First-principles data

r²SCAN+U run on CoPd2ZrO6 (space group Pmc21) (remark: the magnetic order is undecided) finished: max. atomic moment = 2.59 μB, μ_0M_s = 0.30 T, magnitude of the spin polarization at the Fermi level = 56 %, FM stabilisation energy against the most favourable competing order = 0.0 meV per magnetic atom
DFT (r2SCAN) run on orthorhombic RuBiO4 (space group Pbcn, No. 60) finished: max. atomic moment = 1.34 μB, μ_0M_s = 0.00 T, FM stabilisation energy against the most favourable competing order = -165 meV per magnetic atom